Calculated properties

r²SCAN gives monoclinic N₄Na₂ThU (P2/m, monoclinic) a field gradient Vzz (Th) of 76.6 ×10²¹ V/m², a field gradient's asymmetry (Th) of 0.49, a quadrupole coupling size (Th) of 5760 MHz, a highest NQR line (Th) of 1657 MHz, a field gradient Vzz (U) of 69.6 ×10²¹ V/m² and a field gradient's asymmetry (U) of 0.40.